DFT results

Q: What does DFT-r2SCAN give for Cl off-centre on a vacant Ru site in ruthenium (Ru) (space group P6_3/mmc) (96 atoms in the defect-free supercell)?
A: The intermediate eigenvalue of the elastic dipole tensor is 8.0 eV and the largest principal component of the elastic dipole tensor P is 11.4 eV.